Ti3B2 (P4/mbm), V_B^0 defect, 30-atom host supercell by DFT-r2SCAN → average outward movement of the atoms coordinating the defect site 0.204 Å, maximum host-atom displacement 0.204 Å